crystal; space group; case; theory; result
AlB2-type CrB2; -; biaxially strained by +2% in the (0001) plane; PBEsol+DMFT; "maximum PM-phase persistent d-shell moment 0.701 μB; maximum instantaneous local moment of a d shell 2.000 μB; m*/m_band 1.700"
Cr3 Mn1; Cmcm; -; PBEsol+DMFT; "maximum PM-phase persistent d-shell moment 0.352 μB; maximum instantaneous local moment of a d shell 1.978 μB; m*/m_band 1.344"
Mn3 P4; Immm; -; PBEsol+DMFT; "maximum PM-phase persistent d-shell moment 3.491 μB; maximum instantaneous local moment of a d shell 3.649 μB"
Pd1 Se2 Zr6; P-62m; -; PBEsol+DMFT; "maximum PM-phase persistent d-shell moment 0.025 μB; maximum instantaneous local moment of a d shell 0.892 μB; m*/m_band 1.003"